At the CCSD(T)//ωB97X-D3(BJ) level, gaseous CrCl3 (name: chromium trichloride) (remark: not checked against measurements; a large triples correction) shows an IE_v of 10.32 eV and an adiabatic ionization potential of 10.05 eV. According to transition-state theory on r2SCAN+rVV10, the etch step (*O)3SiF + MeOH(g) → (*O)2SiF(OCH3) + *OH (MeOH breaking the Si-O back bond) on amorphous SiO2 slab terminated with OH at an areal density of 4.1 nm⁻² (Si site with initial bond lengths Si-F 1.58 Å and Si-O 1.60, 1.61, 1.63 Å, breaking the 1.63 Å bond, 1.45 nm² cell) (remark: this method missed its lab check on barriers; one patch of a glass that a learned potential made; one site of one small amorphous model; the reference surface relaxed to a lower form; the surface is metastable, as it has a lower form) has a log10 of the elementary-step rate per free surface site in s⁻¹ from the gas at p = 1 Torr and T = 25 °C of -11.0, a log10 of the elementary-step rate per free surface site in s⁻¹ from the gas at p = 1 Torr and T = 250 °C of -5.8, a log10 of the elementary-step rate per free surface site in s⁻¹ from the gas at p = 1 Torr and T = 600 °C of -2.8, a log10 of the rate constant in s⁻¹ for passage from the adsorbed state through the TS at 25 °C of -9.9, a log10 of the rate constant in s⁻¹ for passage from the adsorbed state through the TS at 250 °C of -0.4 and a log10 of the rate constant in s⁻¹ for passage from the adsorbed state through the TS at 600 °C of 4.7. According to harmonic transition-state theory on RPBE//rev-vdW-DF2, the reaction CH3C(CH2)CHC(CH2)(CH3)O* → dmpd* + O* on Ru(10-15) (dmpd: 2,4-dimethylpentadienyl) has a decadic logarithm of the forward rate coefficient in s⁻¹ at 200 °C of 5.8, a decadic logarithm of the forward rate coefficient in s⁻¹ at 300 °C of 7.1, a decadic logarithm of the forward rate coefficient in s⁻¹ at 400 °C of 8.1 and a log10(k_rev/s⁻¹) at 300 °C, per site at unit coverages of -10.1. According to transition-state theory on HSE06-D3(BJ)//r2SCAN+rVV10, the reaction O-H* + WOCl4 → O-WOCl3* + HCl on a-Al2O3 slab with 7.2 surface OH per nm² (in-plane cell area 1.11 nm², pressure of the gas 10 Pa) (remark: not checked against measurements; one patch of a glass that a learned potential made; other bonds change too; the slab has a lower form) has a −k_B d ln k_des/d(1/T) of the gaseous product at 250 °C of 0.43 eV and a log10(k_des/s⁻¹) of the gaseous product at 250 °C of 10.1. According to ωB97X-D3(BJ), gaseous Cu(dmap) (name: (1-dimethylamino-2-propoxo)copper) has a ZPE of 4.703 eV. According to hybrid DFT (HSE06), NH3_S defect in free-standing single-layer 2H-MoS2 has a charge state with the lowest formation energy at midgap E_F of 0.00 e, a highest accessible stable charge state q of 1 e and a smallest stable q (signed) of -1 e. According to LDA on r2SCAN+rVV10 geometries, the short-circuited Rh/BaTiO3/Rh heterostructure (tetragonal P4mm film, all layers (001)-oriented) (17 cation planes thick, ending in TiO2, fcc Rh strained to fit the film, abrupt single-domain model) (remark: the same calculation in r2SCAN+rVV10 missed its lab check; carriers spilled into the film in r2SCAN+rVV10, so barriers and fields reflect a pinned band edge, not the interface; includes any change in the interface's bonding) has a ΔΦ_B for electrons (P away from electrode − P toward electrode) of 0.52 eV. According to ωB97M-V//PBE0-D3(BJ), the gas-phase reaction SeHBr → Se + HBr (remark: not checked against measurements; spin-contaminated; the products need a change of spin) has a one-step enthalpy of the transition state relative to the reactants at 298 K of 203.6 kJ/mol, a one-step free-energy barrier, ΔG‡, at T = 298 K and p = 1 bar of 202 kJ/mol, a one-step free-energy barrier, ΔG‡, at T = 500 K and p = 1 bar of 201 kJ/mol and a one-step free-energy barrier, ΔG‡, at T = 700 K and p = 1 bar of 201 kJ/mol. According to DFT (r2SCAN), H at an interstitial site paired with H at an interstitial site in polar orthorhombic hafnium dioxide [Pca2_1] (charge 0, C1 symmetry, local vibrational mode: the highest of 4, mainly a stretch of H-H) has a harmonic frequency of 4200 1/cm and a harmonic LVM frequency ω after D substitution of both H atoms in the defect of 2971 1/cm. At the ωB97M-V//r2SCAN+rVV10 level, MeNH2 adsorbed on bare Ge(100), with buckled dimers (p(2×2)) (non-dissociative adsorption, θ = 0.78 nm⁻²) (remark: the same calculation in r2SCAN+rVV10 missed its lab check) shows an E_ads (negative for stable adsorption) of -1.58 eV. At the DD-PBE0 on HSE06 geometries level, Li on In's site in bixbyite In2O3 [Ia-3] (charge -1, spin 1/2, on the In site with 6 O at a mean 2.19 Å, about C1 symmetry, nucleus: O with 1 Li at 2.09 Å and 3 In at 2.15 to 2.18 Å, 2.92 Å from the atom with the most spin) (remark: this charge is never the stable one) shows an isotropic ¹⁷O HFCC of -5.32 MHz, an A_dip(¹⁷O) (A∥ = A_iso + 2A_dip) of -6.68 MHz, an eQV_zz/h at the ¹⁷O nucleus of 2.66 MHz and a net spin within the atom's Voronoi cell of 0.036 electrons. At the ωB97M-V/SMD//B3LYP-D4 with 12 explicit outer waters level, [Ce(OH)2(H2O)5]⁺ = [Ce(OH)3(H2O)3] + H2O + H⁺ (aqueous) (remark: this method missed its lab check; the method's mean absolute error on like measurements is 1.6 log units) shows a pKa (25 °C) of 11.0 and a standard Gibbs free energy change for the reaction at 25 °C of 62.6 kJ/mol. At the CCSD(T)//ωB97X-D3(BJ) level, gaseous LuCl3 (name: lutetium trichloride) (remark: not checked against measurements) shows an IE_v of 11.71 eV, an adiabatic ionization potential of 10.85 eV, a vertical EA of 1.34 eV, an adiabatic electron affinity (EA_a) of 1.58 eV and a vertical detachment energy (VDE) of the anion of 1.73 eV. According to LAK with a full core hole on r2SCAN geometries, an O atom (of a hydroxyl; neighbours Zn at 1.93 Å (which has 4 O), In at 2.13 Å (6 O), Zn at 2.17 Å (5 O); H at 0.979 Å; 0.98 Å from the defect) at interstitial H (charge +1; as a hydroxyl; nearest metals Zn at 2.2 Å, Zn at 2.4 Å, In at 2.5 Å, Ga at 2.7 Å and Ga at 2.8 Å) in amorphous InGaZnO4 (1 eV broadening, energy scale calibrated to ZnO's measured peak) (remark: such values missed their lab check; a learned potential made the glass) has an E_onset (O K-edge, σ = 0.25 Mb) of 533.93 eV, a centroid energy of the O K-edge absorption spectrum between 528 and 548 eV of 539.62 eV and a photon energy hν of the single maximum in the O K-edge photoabsorption cross-section of 538.7 eV. According to r2SCAN on r2SCAN+rVV10 geometries, a C atom (bonded to 3 H and Al, and to Al of the surface) of intact adsorbed AlMe3 on bare NiAl(110) (coverage 1.08 per nm²) has a C Bader charge (ground state) of -0.92 e, a q_Bader(C) with the core hole (hole charge included) of -1.46 e and a Bader electrons gained by the adsorbate upon core-hole creation (overestimates the charge transfer) of 0.44. According to transition-state theory on rev-vdW-DF2//r2SCAN+rVV10, bis(ethylcyclopentadienyl)ruthenium adsorbed on a full inhibitor layer of benzoic acid (bound by PhCOOH + NH2* → C7H5O2* + NH3; 4.3 per nm²) on amorphous Si3N4 with 4.3 NH2 and 4.3 NH per nm² (1.16 nm² cell) (remark: not checked against measurements; one patch of a glass that a learned potential made; the slab has a lower form; with estimated vibrations) has a log10 of the molecular desorption rate constant in s⁻¹ at 150 °C of 12.0. At the ωB97X-D3(BJ) level, gaseous PF2Cl (name: chlorodifluorophosphine) shows a P Hirshfeld charge of 0.35 e, a Hirshfeld partial charge on each fluorine atom of -0.13 e and a Cl Hirshfeld charge of -0.09 e. At the DFT (r2SCAN) level, an O vacancy holding one H (charge 0; as H on metal; the missing O was bonded to 3 Ga; nearest metals Ga at 1.6 Å, Ga at 1.8 Å, Ga at 2.0 Å, Ga at 3.2 Å and Ga at 3.4 Å) in a-Ga2O3 (remark: not checked against measurements; a learned potential made the glass; this form is never the stable one in HSE06) shows an overall ESR hyperfine broadening from In, Ga and H nuclei (standard deviation σ) of 80.9 mT, a second-moment width √M_2 of the full In, Ga and H ESR hyperfine envelope omitting the nucleus with the largest share of M_2 of 63.4 mT and an effective fraction of the ~180-atom cell over which the spin is delocalised (participation ratio) of 0.048. At the r2SCAN+rVV10 level, Ca/Ta co-doped zinc-blende GaN (25% Ca and 12.5% Ta, as fractions of cation sites) (zero stress, one Ga30Ca12Ta6N48 special quasirandom structure (SQS)) shows a volume per cation site of 26.16 Å^3. At the LAK level, SnMo6Se8 [R-3] (r2SCAN structure) shows a Sharvin conductance per unit area through the (0001) plane of 0.144 ×10¹⁵ S/m², a Sharvin conductance per unit area through the (10-10) plane of 0.110 ×10¹⁵ S/m², a Sharvin conductance per unit area through the (11-20) plane of 0.109 ×10¹⁵ S/m² and a Sharvin conductance per unit area through the (10-11) plane of 0.124 ×10¹⁵ S/m². At the HSE06+rVV10 on r2SCAN+rVV10 geometries level, a single Bi adatom on suspended graphene with a tetravacancy made by removing one C atom and its three neighbours, each of its 6 edge atoms terminated by one H (remark: the same calculation in r2SCAN+rVV10 missed its lab check; may not be converged) shows an E_b at the lowest-energy site, relative to the free atom (positive = bound) of 0.52 eV, a transition-state energy for penetration relative to the free atom of 0.86 eV, an energy change from an adatom on the pristine sheet to the most stable site of -0.32 eV and an energy change from an adatom on the pristine sheet to the transition state for crossing the sheet of 1.06 eV. According to ωB97M-V//ωB97X-D3(BJ), the gas-phase dissociation Sn(OH)(dmamp)⁺ → Sn(OH)⁺ + dmamp (dmamp: 1-dimethylamino-2-methyl-2-propoxo) (remark: not checked against measurements) has a ΔE_diss(0 K) of 3.10 eV. According to DFT (r2SCAN), an N vacancy near the SiO2/Si3N4 interface (a-Si3N4 side, 3.1 Å from interface 1, site with 3 Si nearest neighbors) (remark: one site in one model; a nearby site is lower; a lower state of another sort isn't counted; not converged with the cell's size; the same calculation in HSE06 missed its lab check) has a Hubbard U of the defect level, U_eff, with q = -2 as the middle charge state of -1.22 eV and a Hubbard U of the defect level, U_eff, with q = -3 as the middle charge state of 1.30 eV. At the r2SCAN-D4//ωB97X-D3(BJ) level, ion-pair dissociation of gaseous Al(OAc) into Al⁺ and OAc⁻ by electron impact (remark: not checked against measurements) shows a thermodynamic threshold (T = 0 K) of 8.27 eV.